Calculated properties

wurtzite gallium mononitride (No. 186), pair made of an aluminum atom occupying a gallium lattice site and a manganese atom occupying a gallium lattice site, charge +1, spin 3/2, about C1 symmetry, nucleus: Mn with 4 N at 1.87 to 1.93 Å, part of the defect and with the most spin
functional: HSE06
remark: transition-metal guests' couplings missed their lab check; the orbital term is left out, and may be large
⁵⁵Mn isotropic hyperfine coupling constant: -85.9 MHz
⁵⁵Mn anisotropic hyperfine coupling b (A∥ = a + 2b): -27.2 MHz